r2SCAN shifted to the HSE06 gap + spin-orbit coupling predicts that Rb3La2AcTe6 in C2/m, no. 12 has a calculated optical absorption onset relative to E_g of 0.47 eV, a direct optical absorption onset E_onset at 10 μm⁻¹ of 2.78 eV, a linear absorption coefficient (direct transitions, 589 nm) of 0.00 per μm and a maximum theoretical PV efficiency for a 0.5-micrometer-thick absorber (direct absorption only) of 8.9 %.

r2SCAN+rVV10 shifted to the HSE06 gap gives Ca6As2PBr3 in C2/m, no. 12 a calculated optical absorption onset relative to E_g of 0.22 eV, a direct optical absorption onset E_onset at 10 μm⁻¹ of 2.70 eV, a linear absorption coefficient (direct transitions, 589 nm) of 0.00 per μm and a maximum theoretical PV efficiency for a 0.5-micrometer-thick absorber (direct absorption only) of 12.8 %.

r2SCAN+rVV10 shifted to the HSE06 gap gives NbS3 in P21/c a calculated optical absorption onset relative to E_g of 0.31 eV, a direct optical absorption onset E_onset at 10 μm⁻¹ of 2.44 eV, a linear absorption coefficient (direct transitions, 589 nm) of 2.8 per μm and a maximum theoretical PV efficiency for a 0.5-micrometer-thick absorber (direct absorption only) of 23.4 %.

r2SCAN+U+rVV10 shifted to the HSE06 gap predicts that KAgCoCl5 in C2/c, no. 15 has a calculated optical absorption onset relative to E_g of 0.01 eV, a direct optical absorption onset E_onset at 10 μm⁻¹ of 1.24 eV, a linear absorption coefficient (direct transitions, 589 nm) of 13 per μm and a maximum theoretical PV efficiency for a 0.5-micrometer-thick absorber (direct absorption only) of 32.8 %.

r2SCAN shifted to the HSE06 gap gives Ti2NiOsSb2 in I-42d, no. 122 a calculated optical absorption onset relative to E_g of 0.44 eV, a direct optical absorption onset E_onset at 10 μm⁻¹ of 1.79 eV, a linear absorption coefficient (direct transitions, 589 nm) of 40 per μm and a maximum theoretical PV efficiency for a 0.5-micrometer-thick absorber (direct absorption only) of 19.5 %.

r2SCAN+rVV10 shifted to the HSE06 gap predicts that Cs3PaSn2S6 in C2/m, no. 12 has a calculated optical absorption onset relative to E_g of 0.59 eV, a direct optical absorption onset E_onset at 10 μm⁻¹ of 3.16 eV, a linear absorption coefficient (direct transitions, 589 nm) of 0.00 per μm and a maximum theoretical PV efficiency for a 0.5-micrometer-thick absorber (direct absorption only) of 8.7 %.

r2SCAN shifted to the HSE06 gap + spin-orbit coupling gives Rb2KAu3Bi2 in R-3m, no. 166 a calculated optical absorption onset relative to E_g of 0.14 eV, a direct optical absorption onset E_onset at 10 μm⁻¹ of 1.76 eV, a linear absorption coefficient (direct transitions, 589 nm) of 36 per μm and a maximum theoretical PV efficiency for a 0.5-micrometer-thick absorber (direct absorption only) of 28.2 %.

r2SCAN shifted to the HSE06 gap predicts that ordered ZnSn0.5Si0.5As2 in I-4, no. 82 has a calculated optical absorption onset relative to E_g of 0.07 eV, a direct optical absorption onset E_onset at 10 μm⁻¹ of 2.32 eV, a linear absorption coefficient (direct transitions, 589 nm) of 5.0 per μm and a maximum theoretical PV efficiency for a 0.5-micrometer-thick absorber (direct absorption only) of 30.4 %.